{"formula": "GeNbO3", "sg": "Amm2", "xc": "SevenNet-0 (machine-learned potential)", "V/N [Å3/atom]": 14.0}
{"formula": "HfWTi2O8", "sg": "P-4m2", "case": "+2% biaxial strain in the (110) plane", "xc": "PBE", "V/N [Å3/atom]": 12.8}